DFT results

three-coordinated Si bonded to one Ge, one O and one Si near the interface of HfO2/SiO2 on Si0.75Ge0.25(001) biaxially strained to Si, 0.6 Å into the Si0.75Ge0.25 from interface 1, the upper (001) face of Si0.75Ge0.25 against SiO2, total charge -1, reaction: Si-H → bare Si + H in a nearby bond / r2SCAN (remark: one path at one site in one model; the bonds that change differ from those named; the same calculation in HSE06 missed its lab check) / energy of the transition state relative to the neutral passivated site alone and an electron at the conduction edge of Si0.75Ge0.25: 2.59 eV / energy of the final state relative to the neutral passivated site alone and an electron at the conduction edge of Si0.75Ge0.25: 2.09 eV